According to PBEsol, FePO3 (space group R3m) ((0001) biaxial strain, ε_∥ = -1.5%, ε_⊥ = 0) has a ⟨d_NN⟩ of 1.700 Å, a minimum first-shell distance around Fe of 1.882 Å and a maximum first-shell bond length around iron of 1.882 Å.

At the PBE level, Pb4SnSe5 (space group I4/mmm) (+2% biaxial strain in the (001) plane, other dimensions held) shows a ⟨d_NN⟩ of 3.071 Å, a minimum first-shell distance around Pb of 3.071 Å and a maximum first-shell bond length around lead of 3.157 Å.